Computed values

[r2SCAN] CaBi2(O2)(PO4)2 (space group Fdd2): conduction-band effective mass = 1.00 m_e